Calculated properties

1. tetragonal Ru2NiPdP2 in P-4m2: RPA@r2SCAN energy of mixing ΔE_mix (reference states: RuPdP and RuNiP, both in space group F-43m) 14.58 meV atom⁻¹